First-principles data

compound, symmetry, case, theory, remark, result
reaction Al(CH3)(Cp)* → Al(Cp)* + CH3* on Al/Sc-terminated Al3Sc(111), -, -, harmonic transition-state theory on rev-vdW-DF2, this method missed its lab check on barriers, "log10 of the forward rate coefficient in s⁻¹ at 200 °C 5.5; log10 of the forward rate coefficient in s⁻¹ at 300 °C 6.7; log10 of the forward rate coefficient in s⁻¹ at 400 °C 7.6; 300 °C reverse rate constant per site at unit coverages, log10(k/s⁻¹) 6.6"
MoP, P-6m2, "freestanding 4.93 nm (0001) film, 31 atomic layers thick, Mo-terminated top and bottom, current in the [11-20] direction at 300 K", PBEsol + non-self-consistent spin-orbit coupling on rescaled r2SCAN geometries, not checked against measurements, width-normalised Sharvin conductance G_Sh/W 38.1 G₀/nm; ballistic electrical conductance divided by cross-section area 0.603 ×10¹⁵ S/m²; area-normalized ballistic conductance relative to bulk 0.961; (σ/τ)/(σ/τ)_bulk at equal constant τ 0.768
Ru2Al3, I4/mmm, "V_Al–O complex, energetically most favorable Al site", r2SCAN+rVV10 on rescaled r2SCAN geometries, not checked against measurements, log10 of the vacancy concentration per host atom required to trap 50% of the O at 100 °C -17.3; log10 of the vacancy concentration per host atom required to trap 50% of the O at 400 °C -9.8; log10 of the vacancy concentration per host atom required to trap 50% of the O at 800 °C -6.4
second transition state in the aqueous cleavage of the Hf-N bond of Hf(OH)3-NHHf(OH)3 (a cluster model of the oxidised surface of a nitride of Hf) by F⁻, -, "3 further explicit waters, etchant at 1 mol/L, a path on which the metal first binds the new group; at this point: Hf-N breaks", B3LYP-D4/C-PCM, -, interatomic distance r(Hf-N) for the bond to the departing group 3.433 angstrom; absolute value of the imaginary frequency 85 cm^-1
hydroxylated α-Al2O3(0001) surface with 15.3 bridging OH groups per nm², -, "band of the bend of OH bonded to Mo (mixed with the Mo-O stretch of O bonded to Al and Mo; one mode per cell) at the reacting site after the step O-MoF5* + H2O → O-MoF4(OH)* + HF (earlier: MoF6 binds at O-H and loses F as HF), supercell cross-section 1.4 nm²", rev-vdW-DF2, not checked against measurements; the product may have lower forms, I_IR per cell (E ⊥ surface) 5.5 km/mol
amorphous Si3N4 with 4.3 NH2 and 4.3 NH per nm², -, "reaction N-H* + RuCpEt(CO)2 → N-RuEt(CO)2* + CpH (RuCpEt(CO)2 = dicarbonyl(cyclopentadienyl)(ethyl)ruthenium), 1.16 nm² cell, gas at 10 Pa", transition-state theory on r2SCAN+rVV10, this method missed its lab check on sticking probabilities; a higher saddle may lie on the way; its edge-sharing tetrahedra may be unusually reactive; one patch of a glass that a learned potential made; the slab has a lower form, "log10 of the net rate per site in s⁻¹ at 150 °C, ignoring competing reactions -11.4; log10 of the net rate per site in s⁻¹ at 250 °C, ignoring competing reactions -9.6; log10 of the net rate per site in s⁻¹ at 350 °C, ignoring competing reactions -8.3; log10 of the net rate per site in s⁻¹ at 450 °C, ignoring competing reactions -7.4"
"Be-doped m-Hf0.5Zr0.5O2 (P21/c), 6.25 cat% Be, with 3.12% compensating O vacancies", -, "fully relaxed, single Hf15Zr15Be2O62 SQS", DFT-LDA, not checked against measurements, mean optical dielectric constant 4.94
Si-Si bond-breaking attack of HF2⁻(aq) on the SiHF2-SiH3 cluster model of silicon, -, "3 additional explicit water molecules, 1 M etchant, associative mechanism", DLPNO-CCSD(T)/CBS//B3LYP-D4 plus ωB97M-V/SMD solvation, this method missed its lab check, "free energy of activation ΔG_act (25 °C, max. rise from reactants or any prior minimum) 72.0 kJ mol⁻¹; base-10 logarithm of the per-bond Eyring rate in s⁻¹ at 25 °C and an etchant concentration of 1 mol L⁻¹ 0.2"
amorphous Ta2O5 with 4.7 OH per 100 Å² of surface, -, "reaction O-H* + Ru(EtCp)2 → O-Ru(EtCp)* + EtCpH (Ru(EtCp)2 = bis(ethylcyclopentadienyl)ruthenium) at a full inhibitor layer of aniline (bound by aniline + OH* → C6H6N* + H2O; 3.9 per nm²), less one molecule per cell,, simulation cell cross-section 1.27 nm²", ωB97M-V//r2SCAN+rVV10, not checked against measurements; one patch of a glass that a learned potential made; the slab has a lower form, "ΔE_rxn (separated reactants → adsorbed products) 0.37 eV; overall reaction energy, separated reactants to separated products 2.27 eV"
Si, -, "N_Si, charge -1, C3v symmetry, local vibrational mode: the only one, 2-fold degenerate", PBEsol at r2SCAN's lattice, -, "harmonic vibrational frequency (64-site supercell, single k-point) 676 cm^-1"
zinc-blende InSb, F-43m, "Cl on Sb's site, with the pure elements as reservoirs", HSE06 hybrid DFT, an unsure finite-size correction; not checked against measurements, "energy of defect formation with the Fermi level at the gap centre -0.25 eV; thermodynamically stable charge state at E_F = E_VBM + E_g/2 2 e; defect formation energy ΔH_D,q (q = +2, E_F = E_V) -0.61 eV"
4H-SiC, -, "Se_C, C(h) site, total magnetization 1 μ_B (q = +1) and 0 μ_B (q = 0)", HSE06 hybrid DFT, -, E(+/0) - E_VBM 2.74 eV; donor ionization energy (+/0) 0.40 eV
gas-phase reaction Fe(C6H6)(chd) → Fe(C6H6) + chd, -, "chd: 1,3-cyclohexadiene", a collision-limit estimate on ωB97M(2)//PBE0-D3(BJ), not checked against measurements; the functionals disagree widely; far from the other functionals, log10 of the upper-bound first-order rate constant (s⁻¹) in the high-pressure limit at 200 °C -26.2; log10 of the upper-bound first-order rate constant (s⁻¹) in the high-pressure limit at 300 °C -18.1; log10 of the upper-bound first-order rate constant (s⁻¹) in the high-pressure limit at 400 °C -12.4
"Mg-substituted Pbca ZrO2 (antipolar orthorhombic), Mg/(all cations) = 3.12%, compensating O vacancy site fraction = 1.56%", -, "epitaxial constraint: polar phase (001), biaxial strain +2%, orientation of lowest energy for this phase, 1 SQS, Zr31MgO63", HSE06 on r2SCAN+rVV10 geometries, not checked against measurements, "energy of the highest filled state with respect to the polar Pca2_1 film's, with the anions as the alignment reference -0.09 eV; CBM relative to the polar Pca21 film's CBM, anion-aligned 0.04 eV"
"hydroxylated rutile SnO2(110), with 4.7 terminal OH and 4.7 bridging OH per nm²", -, "reaction O-H* + SnI4 → O-SnI3* + HI (first ligand exchange), 1.29 nm² cell", rev-vdW-DF2//r2SCAN+rVV10, r2SCAN+rVV10 missed its lab check on barriers; a higher saddle may lie on the way; no saddle was found; other bonds change too; sensitive to the slab's thickness, energy barrier measured from the adsorbed state 1.16 eV
defect complex of N_O and H near the interface of amorphous HfO2 on amorphous In3GaZn2O8, -, 6.4 Å from interface 1 on the amorphous In3GaZn2O8 side, HISS, one site in one model; a metastable level in HSE06; the glass itself may hold the carrier; the passivant doesn't stay bonded at the defect; includes a wider rearrangement of the stack; the same calculation in HSE06 missed its lab check, (+3/+2) charge transition level above the a-In3GaZn2O8 VBM 2.53 eV; (+2/+1) charge transition level above the a-In3GaZn2O8 VBM 2.39 eV
gas-phase dissociative electron attachment e⁻ + AsH(NMe2) → AsH + NMe2⁻, -, -, CCSD(T)//ωB97X-D3(BJ), not checked against measurements, reaction threshold energy from thermochemistry at 0 K 1.81 eV
amorphous SiO2 with 4.1 OH per 100 Å² of surface, -, "reaction Ru(tmm)(CO)3 → Ru(tmm)(CO)2* + CO (Ru(tmm)(CO)3 = tricarbonyl(trimethylenemethane)ruthenium) at a full inhibitor layer of benzotriazole (bound by benzotriazole + OH* → C6H4N3* + H2O; 2.1 per nm²), less one molecule per cell,, in-plane cell area 1.45 nm², pressure of the gas 10 Pa", transition-state theory on rev-vdW-DF2//r2SCAN+rVV10, "not checked against measurements; a lower path may exist; from a constrained structure, not a true saddle; one patch of a glass that a learned potential made; the reference layer relaxed to a lower form; the slab has a lower form; with estimated vibrations", "log10 of the net rate per site in s⁻¹ at 150 °C, ignoring competing reactions -20.2; log10 of the net rate per site in s⁻¹ at 250 °C, ignoring competing reactions -16.7; log10 of the net rate per site in s⁻¹ at 350 °C, ignoring competing reactions -14.3"
Ir(111) with 3.9×10¹⁴ cm⁻² O adsorbed on the terrace, -, "etch step *IrO + *O → IrO2(g) (the Ir is an adatom, and takes O from the terrace), 1.02 nm^2 surface supercell", rev-vdW-DF2//r2SCAN+rVV10, not checked against measurements; the open-shell product is less sure, reaction energy with the separated products as the final state 3.63 eV; energy to desorb the gaseous product 3.37 eV
amorphous HfO2 with 6.7 OH per 100 Å² of surface, -, "trimethylamine adsorbed, simulation cell cross-section 1.19 nm²", transition-state theory on rev-vdW-DF2//r2SCAN+rVV10, not checked against measurements; one patch of a glass that a learned potential made, molecular desorption activation energy from the local Arrhenius slope at 250 °C 0.85 eV; log10(k_des/s⁻¹) for molecular desorption at 150 °C 7.0; log10(k_des/s⁻¹) for molecular desorption at 250 °C 9.0; log10(k_des/s⁻¹) for molecular desorption at 350 °C 10.3; log10(k_des/s⁻¹) for molecular desorption at 450 °C 11.2
Mo on Ir's site in amorphous Ir45Ta55, -, mean over sites, r2SCAN meta-GGA, not checked against measurements; a learned potential made the glass; some hops end in hardly any well; only 2 sites gave a value; sites were chosen for an easy hop of the host's atom, energy barrier for hopping into an adjacent Ir vacancy 0.71 eV
gaseous FeCl2, -, name: iron dichloride, ωB97M-V//ωB97X-D3(BJ), -, Fe 3d character of the added electron's orbital in the geometry-optimised anion 60 %; Fe 4s character of the added electron's orbital in the geometry-optimised anion 38 %; root-mean-square (RMS) radius of the orbital occupied by the extra electron in the geometry-optimized anion 1.4 angstrom
"monoclinic HfO2 (P21/c) alloyed with Ba and Mo at 6.25% and 6.25% of the metal sites, respectively", -, "fully relaxed, single Hf28Ba2Mo2O64 SQS", DFT (PBEsol), not checked against measurements, calculated energy gap (counting any defect levels) 1.8 eV
"O–P pair (neutral atoms, isolated)", -, for the lowest-energy unrestricted determinant found, scalar-relativistic r2SCAN, -, ⟨S²⟩ at 0.35 Å 0.76; ⟨S²⟩ at 0.4 Å 0.76; ⟨S²⟩ at 0.45 Å 0.76; ⟨S²⟩ at 0.5 Å 0.76; ⟨S²⟩ at 0.6 Å 0.76; ⟨S²⟩ at 0.7 Å 3.75
gaseous Y(SH), -, name: (sulfanyl)yttrium, binary-encounter-Bethe (BEB) theory on Hartree-Fock orbitals with an ωB97M-V threshold, not checked against measurements; Hartree-Fock's electronic state may differ from DFT's, "rate coefficient for ionization by electron impact (Maxwell–Boltzmann distribution, k_BT_e = 2 eV) 2.8e-15 m³/s; rate coefficient for ionization by electron impact (Maxwell–Boltzmann distribution, k_BT_e = 3 eV) 1.1e-14 m³/s; rate coefficient for ionization by electron impact (Maxwell–Boltzmann distribution, k_BT_e = 5 eV) 4.1e-14 m³/s; rate coefficient for ionization by electron impact (Maxwell–Boltzmann distribution, k_BT_e = 10 eV) 1.3e-13 m³/s"
the reaction HCN* → CN* + H* on Si-terminated NiSi2(111), -, -, harmonic transition-state theory on r2SCAN+rVV10//rev-vdW-DF2, the same calculation in rev-vdW-DF2 missed its lab check on barriers, "log10 of the forward rate coefficient in s⁻¹ at 200 °C 7.0; log10 of the forward rate coefficient in s⁻¹ at 300 °C 8.2; log10 of the forward rate coefficient in s⁻¹ at 400 °C 9.1; 300 °C reverse rate constant per site at unit coverages, log10(k/s⁻¹) 3.7; log10 of the fraction of gas-phase collisions with the surface that lead to reaction at 300 °C -1.3"
gaseous FeO(OH)2⁻, -, "sextet, anion of: dihydroxooxoiron", ωB97X-D3(BJ), -, zero-point energy 0.763 eV; lowest harmonic wavenumber ν̃_min 146 cm^-1; largest harmonic wavenumber 3904 cm^-1
product complex of the gas-phase reaction Ru(cyclo[CHCHCHCHN])(EtCp) + SiH(NH2)3 → RuH(cyclo[CHCHCHCHN]) + Si(NH2)3(cyclo[C(CH2CH3)CHCHCHCH]), -, singlet; second reactant: a molecular model of a hydride on nitride; surface modeled: silicon nitride, ωB97X-D3(BJ), -, ΔS with respect to the free reactants at 298 K and 1 bar -195.3 J/(mol K); Hirshfeld fragment charge (first reactant) 0.00 e
Mo, Im-3m, "B interstitial at the 1/2⟨111⟩ edge dislocation, dislocation with b = 1/2⟨111⟩ lying along ⟨112⟩ in the (110) slip plane, defect–image distance 7.7 Å along the line", DFT (PBEsol), -, nearest-neighbor distance of B in the bulk 1.99 angstrom; Löwdin charge of B in the bulk -0.86 e
tetragonal (P42/nmc) HfO2 with Ba on 3.12% of the cation sites and compensating vacancies on 1.56% of the O sites, -, "clamped to the polar phase's (111) plane at +1% biaxial strain, in its own lowest orientation, one quasi-random Hf31BaO63 cell", r2SCAN+rVV10, "the tetragonal cell is distorted, and is tetragonal only on average", ECN(Ba) 8.5; average bond length of Ba 2.638 angstrom; ECN(Hf) 6.8; average bond length of Hf 2.142 angstrom; ECN(O) 3.4; average bond length of O 2.146 angstrom
formation of the PF3⁺ fragment ion via e⁻ + Pd(PF3) → Pd + PF3⁺ + 2e⁻ in the gas phase, -, -, B2GP-PLYP-D3(BJ)//ωB97X-D3(BJ), not checked against measurements, reaction threshold energy from thermochemistry at 0 K 13.36 eV
initially unpassivated TiN(100) with bromine adsorbed to an areal density of 8.4 atoms/nm², -, "removal of one surface atom as TiBr4(g), 0.71 nm^2 surface supercell", r2SCAN+rVV10, not checked against measurements; an upper bound, "removal energy at the easiest site found, with any ligands taken from the surface 3.12 eV"